SiGe (space group R-3m) (+3% biaxial strain in the (10-10) plane, other dimensions held) was studied in PBE, where its min. optical phonon freq. at Γ (imag. as negative) equals 89.99 cm^-1.

La2FeAlO6 (space group P4/mmm) was studied in MACE-MPA-0 (machine-learned potential), where its stiffness matrix element C44 equals 107.1 GPa, its Voigt-Reuss-Hill Poisson ratio ν_VRH equals 0.258, its longitudinal sound velocity vl (polycrystalline) equals 6.970 km s⁻¹, its S-wave velocity of the polycrystalline material equals 3.983 km s⁻¹ and its elastic Debye temperature θD equals 581.0 K.

Na2La2Si3O10 (space group I4/mmm) was studied in B3LYP, where its computed min. direct gap equals 5.741 eV.

ordered Hf0.5Zr0.5NiSn (space group R3m) (+3% equibiaxial strain in (11-20)) was studied in MACE-MPA-0 (machine-learned potential), where its E(ε) − E(0) equals 23.65 meV atom⁻¹ and its average of the two in-plane principal stresses (tension taken as positive) equals 6.206 GPa.

Within PBE+D3(BJ), WV2ReS8 (space group P-6m2) is found to have an average volume per atom of 16.6 Å^3/atom.

Pb2TeSe (space group Pmc21) (on the lattice of Sn2TeSe) was studied in rVV10, where its highest Γ-point phonon frequency of the simulation cell equals 146.2 cm^-1.

PbGe5C6 (space group P3m1) (on the lattice of PbSi5C6) was studied in PBEsol+D3, where its computed min. direct gap equals 1.759 eV.

Sr2H2ClBr (space group P4mm) ([110]–[001] shear strain: +2.25%) was studied in GW (G₀W₀@PBE), where its computed min. direct gap equals 5.903 eV.

Within MACE-MPA-0 (machine-learned potential), Pb2CdS3 (space group P-3m1) (remark: without LO-TO splitting) is found to have a highest optical phonon frequency at Γ of 262 cm^-1.

AuLiAl4 (space group Cccm) was studied in PBE (remark: doubtful: it includes the strain energy of another functional's geometry), where its enthalpy of formation equals -0.18 eV atom⁻¹.

Within r²SCAN, Ti2Ag (space group I4/mmm) (+1% equibiaxial strain in (001)) is found to have an average volume per atom of 17.2 Å^3/atom.

Within Stillinger-Weber (force field), Hg3SSe2 (space group I-4m2) is found to have a shear modulus (VRH average) of 20.38 GPa, a polycrystalline Young's modulus (Hill) of 54.59 GPa, a stiffness matrix element C11 of 86.47 GPa, a stiffness matrix element C12 of 37.09 GPa, a stiffness matrix element C13 of 46.37 GPa and a stiffness matrix element C33 of 76.80 GPa.

marshite (copper monoiodide) was studied in LDA (remark: doubtful: it includes the strain energy of another functional's geometry), where its energy difference ΔE with respect to the wurtzite phase equals -2.48 meV atom⁻¹.

LuTaO4 (space group P-4m2) was studied in PBE, where its enthalpy of formation equals -3.12 eV atom⁻¹.

RuOS (space group Cmmm) was studied in PET-OMAD-S (machine-learned potential), where its average volume per atom equals 13.3 Å^3/atom.

Experiment gives Al8C3N4 (R-3m) a = 3.211, c = 55.08 Å (21R) and a density of 3.05 g/cm³. Within PBEsol, Al8C3N4 (space group R-3m) is found to have a lattice constant a of 3.216 Å, a cell length c of 55.48 Å, a mass per unit volume of 3.087 g/cm3, an average distance from each atom to its closest neighbor of 1.888 Å, a min. N–1NN distance of 1.843 Å and a maximum distance from N to its first-shell neighbors of 1.976 Å.

Within SevenNet-0 (machine-learned potential), NbMoCo4 (space group F-43m) is found to have a bulk modulus B0 of 218 GPa.

Within PBEsol, BaHfSiCl (space group R3m) is found to have an average volume per atom of 25.2 Å^3/atom.

MnFe2Pd3 (space group P2/m) (on the lattice of MnFe2Ni3) was studied in r²SCAN, where its magnetization M equals 1.77 Bohr magnetons per atom.

Ti3Ni3SiGe2 (space group P-62m) was studied in PBEsol, where its computed Eg equals 0.00 eV.

Within PBEsol, Fe2Co5Ni (space group P4/mmm) (uniaxial [001] strain of +2%) is found to have a density of electronic states g(E) within roughly 0.2 eV on either side of the Fermi level of 1.129 states/eV per atom, a spin polarization near the Fermi level of -64.55 %, a largest atomic spin magnetic moment of 2.377 μB, an E(ε) − E(0) of 2.472 meV atom⁻¹ and a uniaxial stress (tension positive) of 3.925 GPa.

Within PBEsol+D3(BJ), ordered In0.5Ga0.5P (space group P3m1) is found to have an average volume per atom of 22.3 Å^3/atom.

ZnSiPAs (space group R3m) was studied in PBEsol+D3(BJ), where its D(EF) equals 0.278 states/eV per atom and its avg. Fermi velocity vF equals 4.513 10⁵ m/s.

Within rev-vdW-DF2, In3Al3N5P (space group P3m1) (keeping the Ga3Al3N5P lattice) is found to have a density of electronic states g(E) within roughly 0.4 eV on either side of the Fermi level of 0.093 states/eV per atom.

Within PET-OMAD-S (machine-learned potential), Cs2HfI6 (space group Fm-3m) is found to have a min. optical phonon freq. at Γ (imag. as negative) of 14.92 cm^-1.

NaLaZr2O6 (space group P4/mmm) was studied in GW (G₀W₀@PBE), where its computed Eg equals 4.47 eV.

ordered In0.8Ga0.2P0.4Sb0.6 (space group R3m) (uniaxial [0001] strain of +2.4%) was studied in revTPSS, where its computed Eg equals 0.00 eV.

barium sulphite (space group P2_1/m) was studied in SevenNet-0 (machine-learned potential), where its min. optical phonon freq. at Γ (imag. as negative) equals 63.77 cm^-1.

Cs4PtNiH4 (space group P4/mmm) was studied in MACE-MPA-0 (machine-learned potential), where its stiffness matrix element C44 equals 4.03 GPa, its Voigt-Reuss-Hill Poisson ratio ν_VRH equals 0.270, its longitudinal sound velocity vl (polycrystalline) equals 2.064 km s⁻¹, its S-wave velocity of the polycrystalline material equals 1.159 km s⁻¹ and its elastic Debye temperature θD equals 127.2 K.

Ga2AlSbAs2 (space group I-4m2) was studied in PET-OMAD-S (machine-learned potential), where its enthalpy of formation equals -0.27 eV atom⁻¹.

TiNbGe2Si2 (space group C2) (-0.8% equibiaxial strain in (100)) was studied in PBE, where its lattice constant a equals 4.929 Å, its b equals 8.468 Å, its cell length c equals 4.987 Å, its mass per unit volume equals 6.240 g/cm3, its average distance from each atom to its closest neighbor equals 2.588 Å and its min. Ge–1NN distance equals 2.595 Å.

PtNiCuAl3 (space group P4mm) was studied in WC, where its density of electronic states g(E) within roughly 0.2 eV on either side of the Fermi level equals 0.297 states/eV per atom.